Simulation summary

formula & symmetry & system & method & remark & result \\
\hline
tetragonal Mg$_4$NbPd$_5$(101) slab & P4/mmm & d$_{slab}$ = 8.7 Å & HSE06 hybrid DFT & doubtful: it includes the strain energy of another functional's geometry & γ$_{surf}$ 1.54 J/m² \\
trigonal RbAg$_3$Te$_2$ & P$\bar{3}$m1 & neutral antisite tellurium on the silver sublattice (TeAg), periodic cell with 36 atoms & DFT (PBEsol) & doubtful & cell spin magnetic moment 0.444 Bohr magnetons; highest spin moment of any atom 0.089 Bohr magnetons \\